Simulation summary

compound  symmetry  case  method  remark  result
Mo substituting for Al at the Σ3 (112)[1-10] symmetric tilt grain boundary in IrAl with the CsCl structure  -  areal solute density 1/0.88 nm⁻²  DFT-r2SCAN  not checked against measurements  Rice-Wang strengthening energy per solute atom (positive = strengthening, negative = embrittling), solute in its most stable site on either fracture surface -1.05 eV; change in the Griffith work of interfacial separation due to the solute (most stable site on either fracture surface) -0.19 J/m^2; FS segregation energy of the solute from a substitutional site in bulk IrAl, minimum-energy site on either fracture surface (negative = bound) -1.94 eV
H-terminated Ge(111) surface, one H atop each top Ge atom, after F substitution of 2.4 H nm⁻²  -  removal of one surface atom as GeF2(g), 1.25 nm² surface cell  HSE06//r2SCAN+rVV10  not checked against measurements; an upper bound  minimum removal energy over the sites sampled, any ligands coming from the surface 3.84 eV
aqueous [TaO(C2H4NO2)2(OH)2]⁻  -  pentagonal bipyramidal, singlet, ligand bound by 2 amine N and 2 carboxyl O; ligand, in any protonation state: glycinate  B3LYP-D4/C-PCM with no outer waters  -  maximum Ta–OH bond distance 2.101 Å
the reaction I2* → 2 I* on Al-terminated D023-ZrAl3(110)  -  -  optB88-vdW//rev-vdW-DF2  the same calculation in rev-vdW-DF2 missed its lab check; no saddle was found on the path  E_max(proposed path) − E(adsorbed reactant) 0.01 eV; top of the proposed energy profile, with the gas-phase reactant as the zero of energy -1.58 eV
a-HfO2/1L-WS2 heterostructure  -  O atom (bonded to 1 H at 0.96 Å and 3 Hf at 2.22 to 2.33 Å; bonded to the added H; 6.0 Å into the amorphous HfO2 from the interface) at interstitial H (charge +1; 5.8 Å into the amorphous HfO2 from the interface) in a stack  PBEsol ΔSCF on HSE06+D3(BJ) geometries  atoms' shifts narrowly missed their lab check; one small model of the interface  O 1s chemical shift relative to the same atom in the absence of the defect 2.22 eV; initial-state contribution to the O 1s core-level shift relative to the same atom without the defect 1.50 eV; core-hole screening contribution to the O 1s shift with respect to the same atom in the absence of the defect 0.72 eV
ferroelectric Pca2_1 Hf0.5Zr0.5O2(001) film sandwiched between W(110) electrodes under short-circuit conditions  -  8 cation layers thick, ordered alloy, bcc W strained to match the film, abrupt interfaces, single domain, polarization relative to cubic fluorite, 1/6 extra O per outermost cation at the top interface, P pointing toward that interface  LDA on r2SCAN+rVV10 geometries  not checked against measurements  out-of-plane electric field in the film (negative when opposite to the polarization) 2.3 MV/cm
h-BN  P63/mmc  B on N's site next to B on N's site, at the measured lattice, charge -1, spin 1/2, about Cs symmetry, nucleus: B with 4 B at 1.56 to 1.82 Å, part of the defect and with the most spin, mean of 2 alike  PBEsol on HSE06 geometries  -  ¹¹B isotropic HFCC -5.23 MHz; b(¹¹B) (A∥ = a + 2b) 11.3 MHz; e²qQ/h for ¹¹B -2.63 MHz; spin density integrated over the atom's Voronoi cell 0.170 electrons
β-ZrF4 (100) surface  -  ligand transfer F* + Hhfac → hfac* + HF, which hands hfac to a top Zr atom (originally bonded to 6 F), 1.54 nm² surface cell  RPBE//r2SCAN+rVV10  not checked against measurements  energy of the deepest minimum found relative to the separated reactants 0.57 eV; ΔE_rxn from the most strongly bound state found to the separated products 0.05 eV